An O atom (bonded to 2 In and 1 Ga at 1.90 to 2.07 Å) in amorphous InGaZnO4 of low density (4.75 g/cm³) (defect-free, quenched sample 8) was studied in LAK on r²SCAN geometries (remark: such values missed their lab check; a learned potential made the glass), where its NQCC C_Q for ¹⁷O equals 4.94 MHz.